Simulation summary

a free-standing (111) slab of nonpolar orthorhombic (Pbcn) HfO₂ with 5 cation layers (indexed to lattice parameters 4.9, 5.7 and 5.2 Å, clean slab with relaxed in-plane lattice vectors, areas of the bulk-truncated slab) was studied in r²SCAN+rVV10 (remark: this method missed its lab check; the film left that phase as it relaxed, and what it became depends on the search), where its Δd_1,2/d_bulk (cation layers counted from the surface, average of both surfaces) equals -6.5 % and its Δd_2,3/d_bulk (cation layers counted from the surface, average of both surfaces) equals -5.8 %.
an unsupported 6-cation-layer Hf₀.₅Zr₀.₅O₂ (100) slab cleaved from the monoclinic P21/c phase (alternating Hf and Zr planes, 2 NH₃ adsorbed per 27 Å² cell on each surface) was studied in r²SCAN+rVV10 (remark: not checked against measurements), where its Δd_1,2/d_bulk (cation layers counted from the surface, average of both surfaces) equals -1.5 %, its Δd_2,3/d_bulk (cation layers counted from the surface, average of both surfaces) equals 0.1 % and its Δd_3,4/d_bulk (cation layers counted from the surface, average of both surfaces) equals -0.4 %.
a free-standing (100) slab of polar orthorhombic (Pca21) ZrO₂ with 6 cation layers (polarization along c, HF adsorbed on both sides, 1 per side per 26 Å² surface cell) was studied in r²SCAN+rVV10 (remark: not checked against measurements), where its Δd_1,2/d_bulk (cation layers counted from the surface, average of both surfaces) equals 0.4 %, its Δd_2,3/d_bulk (cation layers counted from the surface, average of both surfaces) equals 0.3 % and its Δd_3,4/d_bulk (cation layers counted from the surface, average of both surfaces) equals 0.2 %.